Calculated properties

Crystal & Symmetry & Case & Functional & Remark & Result \\
\hline
tetragonal ScIr₂Zn & P4/mmm, no. 123 & - & r²SCAN & - & interband contribution to ε_2 at 0.5 eV 47; interband contribution to ε_2 at 0.75 eV 24; interband contribution to ε_2 at 1 eV 28; interband contribution to ε_2 at 1.25 eV 47; interband contribution to ε_2 at 1.5 eV 40; interband contribution to ε_2 at 2 eV 21 \\
cubic VFeCoBe & F4̄3m, no. 216 & - & HSE06 & - & calculated energy gap 1.21 eV \\
BaSr2CaSb2O & I4mm & - & r²SCAN+rVV10 & - & conduction-band effective mass 0.26 mₑ \\
Sr2FeTcO6 & I4/m & - & HSE06 & - & calculated energy gap 0.00 eV \\
KEr2Cu3Se5 & Cmcm & - & r²SCAN & 4f levels left out & rate of change of the band gap with pressure -50.7 meV/GPa; calculated derivative of the band gap with respect to ln V 2.61 eV; calculated dE_g^dir/d ln V 2.17 eV; incompressibility K 51.4 GPa \\
orthorhombic Ti₃NbIr₂ & Cmmm, no. 65 & iridium-193 Mössbauer spectra & r²SCAN & - & chemical isomer shift of Ir relative to iridium metal 1.35 mm/s \\
orthorhombic SrNi₆In₆ & Immm, no. 71 & - & r²SCAN & - & calculated energy gap 0.00 eV \\
monoclinic Cu₁₃SnVAs₂S₁₆ & Cc, no. 9 & - & r²SCAN & - & average Bader charge of Cu 0.56 e; average Bader charge of Sn 1.55 e; average Bader charge of V 1.45 e; average Bader charge of As 0.99 e; average Bader charge of S -0.76 e \\
rhombohedral LiOsO₃ & R3̄c, no. 167 & - & r²SCAN shifted to the HSE06 gap & - & static refractive index n(0) 3.40; high-frequency dielectric constant 11.5; real part of the complex refractive index at 589 nm 5.99; long-wavelength Δn 0.163; Δn at 589 nm 0.748; photon energy at which the direct absorption coefficient reaches 1 μm⁻¹ 2.00 eV \\
rhombohedral MgAl₂TiO₆ & R3, no. 146 & - & r²SCAN & - & electron density-of-states effective mass 22 mₑ; effective density of states in the conduction band at 300 K 2.7e+21 per cm³; ΔE to next CB 0.03 eV; effective mass of a hole (m*_h) 3.4 mₑ; density-of-states mass m_d* for holes 5.3 mₑ; effective density of states in the valence band at 300 K 3.1e+20 per cm³ \\
tetragonal Ca₂Ni₃PtSb₄ & P4̄m2, no. 115 & - & r²SCAN & - & bare conduction-electron plasma energy E_p 4.13 eV; lowest bare plasma energy over all polarisations 3.45 eV; lowest plasmon energy ħω_pl 14.81 eV; plasmonic figure of merit −ε′/ε″ at 633 nm 0.30; α_s (opaque sample) 43 %; VLT (10 nm film) 43 % \\
monoclinic SrPdZrS₃ & P2₁/m, no. 11 & - & r²SCAN & - & CIE L* 61; a* value -2; CIELAB b* -2; chroma in the CIE L*a*b* colour space 3 \\